Calculations on Sc2Zr5O13 [R3] with DFT (r2SCAN) yield a 15 component of the elastic stiffness tensor in Voigt notation of -24.1 GPa.
Calculations on La3IrIn3Ge2 [P-62m] with DFT (r2SCAN) yield a 11 component of the elastic stiffness tensor in Voigt notation of 128 GPa, a 12 component of the elastic stiffness tensor in Voigt notation of 45.3 GPa, a 13 component of the elastic stiffness tensor in Voigt notation of 54.6 GPa, a 33 component of the elastic stiffness tensor in Voigt notation of 150 GPa and a 44 component of the elastic stiffness tensor in Voigt notation of 63.5 GPa.
Calculations on Hf2Ru3In [P4/mmm] with DFT (r2SCAN) yield a 11 component of the elastic stiffness tensor in Voigt notation of 362 GPa, a 12 component of the elastic stiffness tensor in Voigt notation of 124 GPa, a 13 component of the elastic stiffness tensor in Voigt notation of 122 GPa, a 33 component of the elastic stiffness tensor in Voigt notation of 336 GPa, a 44 component of the elastic stiffness tensor in Voigt notation of 83.8 GPa and a 66 component of the elastic stiffness tensor in Voigt notation of 101 GPa.
With DFT (r2SCAN), we obtain for BiCuMo2O8 [P1] a 45 component of the elastic stiffness tensor in Voigt notation of -13.7 GPa, a 46 component of the elastic stiffness tensor in Voigt notation of 2.4 GPa and a 56 component of the elastic stiffness tensor in Voigt notation of 6.7 GPa.
With r²SCAN+rVV10, we obtain for BaYAgTe3 [P2_1/m] a 44 component of the elastic stiffness tensor in Voigt notation of 20.6 GPa, a 55 component of the elastic stiffness tensor in Voigt notation of 15.3 GPa, a 66 component of the elastic stiffness tensor in Voigt notation of 34.5 GPa, a 15 component of the elastic stiffness tensor in Voigt notation of -4.2 GPa, a 25 component of the elastic stiffness tensor in Voigt notation of -1.3 GPa and a 35 component of the elastic stiffness tensor in Voigt notation of 1.1 GPa.
Calculations on Ag(O2)2F [C2/m] with r²SCAN+rVV10 yield a 44 component of the elastic stiffness tensor in Voigt notation of 0.3 GPa, a 55 component of the elastic stiffness tensor in Voigt notation of 9.0 GPa, a 66 component of the elastic stiffness tensor in Voigt notation of 7.5 GPa, a 15 component of the elastic stiffness tensor in Voigt notation of 1.0 GPa, a 25 component of the elastic stiffness tensor in Voigt notation of 2.8 GPa and a 35 component of the elastic stiffness tensor in Voigt notation of -32.9 GPa.
Calculations on Sr3BiO6 [P2_1/c] with DFT (r2SCAN) yield a 44 component of the elastic stiffness tensor in Voigt notation of 38.4 GPa, a 55 component of the elastic stiffness tensor in Voigt notation of 28.0 GPa, a 66 component of the elastic stiffness tensor in Voigt notation of 42.2 GPa, a 15 component of the elastic stiffness tensor in Voigt notation of 8.3 GPa, a 25 component of the elastic stiffness tensor in Voigt notation of -10.2 GPa and a 35 component of the elastic stiffness tensor in Voigt notation of 4.4 GPa.
With DFT (r2SCAN), we obtain for Er2Au2Sn [P4_2/mnm] a 11 component of the elastic stiffness tensor in Voigt notation of 140 GPa, a 12 component of the elastic stiffness tensor in Voigt notation of 84.4 GPa, a 13 component of the elastic stiffness tensor in Voigt notation of 66.8 GPa, a 33 component of the elastic stiffness tensor in Voigt notation of 124 GPa, a 44 component of the elastic stiffness tensor in Voigt notation of 50.9 GPa and a 66 component of the elastic stiffness tensor in Voigt notation of 47.0 GPa.
With r²SCAN+U, we obtain for SrCrTi(PO4)3 [R3c] a 11 component of the elastic stiffness tensor in Voigt notation of 202 GPa, a 12 component of the elastic stiffness tensor in Voigt notation of 90.8 GPa, a 13 component of the elastic stiffness tensor in Voigt notation of 101 GPa, a 33 component of the elastic stiffness tensor in Voigt notation of 230 GPa, a 44 component of the elastic stiffness tensor in Voigt notation of 67.2 GPa and a 14 component of the elastic stiffness tensor in Voigt notation of -16.4 GPa.
Calculations on FePt2Au [P4/mmm] with DFT (r2SCAN) yield a 11 component of the elastic stiffness tensor in Voigt notation of 282 GPa, a 12 component of the elastic stiffness tensor in Voigt notation of 133 GPa, a 13 component of the elastic stiffness tensor in Voigt notation of 184 GPa, a 33 component of the elastic stiffness tensor in Voigt notation of 249 GPa, a 44 component of the elastic stiffness tensor in Voigt notation of 62.9 GPa and a 66 component of the elastic stiffness tensor in Voigt notation of 45.7 GPa.
With DFT (r2SCAN), we obtain for YNbIr2Sb2 [Pmn2_1] a 44 component of the elastic stiffness tensor in Voigt notation of 64.0 GPa, a 55 component of the elastic stiffness tensor in Voigt notation of 69.3 GPa and a 66 component of the elastic stiffness tensor in Voigt notation of 65.1 GPa.
With r²SCAN+rVV10, we obtain for MnGeS3 [P2_1/c] a 46 component of the elastic stiffness tensor in Voigt notation of -0.6 GPa.